Computed values

With HISS, we obtain for an O-O dimer formed by self-trapped holes (peroxide, defect charge +2) in a-InGaZnO4 prepared at a cooling rate of 270 K/ps (on atoms within a few Å of an O site at the top of the valence band, originally bonded to Zn at 1.95 Å, In at 2.10 Å, Ga at 2.12 Å, Ga at 2.13 Å) (remark: a learned potential made the glass; not checked against measurements, and a related check on crystals missed; one site in one model; includes a lasting rearrangement of the glass) a (0/+2) charge transition level below the CBM of 2.26 eV and a (0/+2) charge transition level above the VBM of 1.13 eV.